Compound & Space group & Method & K$_0$ [GPa] \\
\hline
trigonal NbVC & #156 & r²SCAN & 228 \\
monoclinic ScTa$_4$C$_4$ & #12 & r²SCAN & 254 \\